Calculated properties

Compound & Space group & Case & Theory & Remark & Energy relative to the unstrained cell [meV/atom] & Mean in-plane stress, positive in tension [GPa] \\
\hline
monoclinic Mn2P2O7 & P2_1/c, No. 14 & biaxial ε∥ = +0.8%, (001) plane & MACE-MPA-0 (machine-learned potential) & not the ground state & 0.686 & 1.152 \\